compound  system  theory  remark  atoms-in-molecules (AIM) charge on C in the ground state [e]  Bader charge on C in the core-hole state, including the charge of the hole [e]  ΔN$_{Bader}$ of the adsorbate (core-hole state minus ground state, overestimates charge transfer)
fluorinated monoclinic HfO$_{2}$($\bar{1}$11) surface (18.3 F/nm²)  C atom (bonded to 3 H and Al; one of 2 alike) of intact adsorbed AlMe2Cl, adsorption density 0.76 nm⁻²  r2SCAN on r2SCAN+rVV10 geometries  the surface is metastable, as it has a lower form; a bond of the surface opens  -0.77  -1.40  0.08